First-principles data

1. amorphous In-Zn-O with In:Zn = 2:1, O atom (bonded to 2 In and 1 Zn; 3.34 Å from the defect) at an O vacancy holding one H (charge -1; as H on metal; the missing O was bonded to 4 In; nearest metals In at 1.7 Å, In at 2.4 Å, In at 2.5 Å, In at 2.5 Å and Zn at 2.8 Å): HSE06 on r²SCAN geometries (remark: such values missed their lab check; a learned potential made the glass; it may ionize in a larger cell; metals trap two of the electrons, and in HSE06 such forms are almost never as stable as charge +1; includes a lasting rearrangement of the glass) electric quadrupole coupling constant C_Q of the O-17 nucleus 4.77 MHz
2. amorphous gallium zinc oxide (Ga:Zn = 1:1 in atomic ratio) with interstitial oxygen, site stable as a peroxide at charge 0, O coordinated by Ga (1.92 Å) and Ga (1.93 Å), its partner O by Zn (2.04 Å) and Zn (2.13 Å): HSE06 hybrid DFT (remark: a learned potential made the glass; not checked against measurements, and a related check on crystals missed; a single hole may be bound too weakly; one site in one model; may include the glass's own relaxation; includes a lasting rearrangement of the glass; a lower form of another sort isn't counted) effective U of the defect -1.12 eV
3. OH-terminated m-ZrO2(001) (7.5 bridging OH nm⁻²), surface O atom (bonded to 2 Zr, and to Hf of the adsorbate; 0.3 Å below the adsorbate-free surface's top heavy atom) beside the adsorbed product of the step O-Hf(NEtMe)3* + H2O → O-Hf(NEtMe)2(OH)* + HNEtMe (earlier: Hf(NEtMe)4 binds at O-H and loses NEtMe as HNEtMe), adsorbate coverage of 0.93 per nm²: r²SCAN+rVV10 (remark: the product may have lower forms) shortest O–Zr bond length 2.03 angstrom, maximum bond distance r_max(O–Zr) 2.11 angstrom, O–Hf bond length to the adsorbate 2.21 angstrom
4. monoclinic hafnium(IV) oxide, Y at the Hf position adjacent to Li at an interstitial site (Y_Hf–Li_i), charge -1, spin 1/2, about C1 symmetry, nucleus: O with 4 Hf at 2.11 to 2.25 Å, 2.14 Å from the atom with the most spin: r²SCAN on HSE06 geometries (remark: this charge is never the stable one; in a test radical the isotropic part was over 25% off the all-electron value) ¹⁷O A_iso -9.31 MHz, electron–nuclear dipolar coupling constant T for ¹⁷O (A∥ = A_iso + 2T) -6.91 MHz
5. elementary step SiH4* → SiH3* + H* on δ-phase Ni2Si(100) in the b < a < c axis setting (Ni termination) with Si pre-adsorbed at 13.4 per nm², simulation cell of 1.05 nm² in the surface plane: harmonic transition-state theory on RPBE//rev-vdW-DF2 (remark: the surface itself rearranges; the reactant is unbound in this method, so this means little) decadic logarithm of the forward rate coefficient in s⁻¹ at 200 °C 4.8, decadic logarithm of the forward rate coefficient in s⁻¹ at 300 °C 6.0, decadic logarithm of the forward rate coefficient in s⁻¹ at 400 °C 6.8
6. cubic boron nitride, C at the N position adjacent to C at the N position (C_N–C_N), charge +1, spin 1/2, about C2v symmetry, nucleus: B with 2 N at 1.51 Å and 2 C at 1.59 Å, 1.59 Å from the atom with the most spin: HSE06 hybrid DFT (remark: in a test radical the isotropic part was over 25% off the all-electron value) A(¹¹B) principal value (smallest in magnitude) -3.66 MHz, middle ¹¹B hyperfine tensor eigenvalue (ordered by magnitude) -7.80 MHz, largest-magnitude principal value of A(¹¹B) -12.0 MHz, core contribution to A_iso(¹¹B) 3.58 MHz
7. bare RuAl(110) surface, ordered monolayer of the thiol C8H18S (R-SH → RS* + ½ H2, R = octyl): rev-vdW-DF2 (remark: this kind of calculation missed its lab check; r2SCAN+rVV10's magnetism here may be an artefact) coverage Γ of lowest E per molecule (tested at 3.19, 3.99 and 5.32) 3.99 molecules/nm²
8. a Si dangling bond (backed by three Si) near the interface of HfSiO4 on Si(001), 0.6 Å into the Si from interface 1, the upper (001) face of Si against HfSiO4, total charge +1, reaction: Si-H + H in a bond of the channel → bare Si + H2: r²SCAN + harmonic transition-state theory (remark: one path at one site in one model; the H2 is bound to the site; the reactants have a lower arrangement; only H's modes are counted; no tunnelling; the same calculation in HSE06 missed its lab check) KIE (kH/kD) of the forward reaction at 125 °C 2.1, KIE (kH/kD) of the forward reaction at 400 °C 1.7
9. vapor-phase ligand metathesis of GaH2(CH3) with BH3 giving GaH3 and BH2CH3: ωB97M-V//ωB97X-D3(BJ) (remark: not checked against measurements) 298 K reaction enthalpy -24.2 kJ/mol, reaction free energy ΔG at 100 °C and 1 bar -23.5 kJ/mol, reaction free energy ΔG at 200 °C and 1 bar -23.5 kJ/mol, reaction free energy ΔG at 300 °C and 1 bar -23.6 kJ/mol, reaction free energy ΔG at 400 °C and 1 bar -23.8 kJ/mol
10. MoN (molybdenum mononitride) [Pnma], Ge diffusion via vacancies, on the Mo site, paired with a V_Mo, axes b < c < a, rich limits from the pure elements or spontaneous vacancy formation, competing phases ignored: r2SCAN meta-GGA (remark: this method missed its lab check; the perfect host can distort, which makes this less sure; a structure wasn't relaxed in its final electronic state; diffusion in real samples may be far faster) activation energy for diffusion including vacancy formation in the molybdenum-rich limit 2.71 eV, activation energy for diffusion including vacancy formation in the nitrogen-rich limit 1.69 eV
11. Pd in place of one Ta atom 1.3 Å below the Al-terminated Al3Ta(110) surface: rev-vdW-DF2 signed vertical distance of Pd above the clean slab's top atoms -1.41 angstrom, Pd offset from the lattice site 0.15 angstrom, minimum Pd–Al interatomic distance 2.52 angstrom, atoms-in-molecules (AIM) charge of palladium -1.62 e, Δr_max (host atoms) 0.16 angstrom
12. BeSe (beryllium selenide) [F-43m], cleavage along the (110) plane, beryllium and selenium in the top layer of each fracture surface, split between planes spaced 1.83 Å apart: r2SCAN meta-GGA (remark: on a k-mesh that may miss the band edges) calculated band gap at a rigid opening of 1.05 Å 2.99 eV, calculated band gap at a rigid opening of 1.4 Å 2.99 eV, calculated band gap at a rigid opening of 1.9 Å 3.02 eV, calculated band gap at a rigid opening of 2.6 Å 2.98 eV, calculated band gap at a rigid opening of 3.6 Å 2.93 eV